Computed values

formula & symmetry & theory & result \\
\hline
BaPt & P63/mmc & r²SCAN & mean Ba on-site force constant 59 N/m; mean Pt on-site force constant 76 N/m \\
Ga1 O6 Te1 Y1 & P$\bar{3}$1c & r²SCAN & mean Y on-site force constant 185 N/m; mean Ga on-site force constant 293 N/m; mean Te on-site force constant 782 N/m; mean O on-site force constant 238 N/m \\
Ba2 Cu2 F12 Ni1 & P$\bar{1}$ & r2SCAN+U & mean Ba on-site force constant 80 N/m; mean Cu on-site force constant 394 N/m; mean Ni on-site force constant 273 N/m; mean F on-site force constant 112 N/m \\
Ba1 O8 Pd1 V2 & P$\bar{3}$ & r²SCAN & mean Ba on-site force constant 64 N/m; mean Pd on-site force constant 608 N/m; mean V on-site force constant 751 N/m; mean O on-site force constant 251 N/m \\